Within HSE06, Ca on Y's site next to a vacancy of O in cubic Y2O3 in Ia-3 (in its lowest form at each charge) (remark: not checked against measurements) is found to have a min eig(Pij), elastic dipole tensor, q = -1, EF − E_VBM = 0 (positive for expansion) of 3.0 eV, an intermediate principal value of the elastic dipole tensor (positive = expansive) for charge state -1, Fermi level at the VBM of 3.8 eV and a highest elastic dipole principal value for the defect with charge -1, Fermi level at the top of the valence band (expansion positive) of 5.8 eV.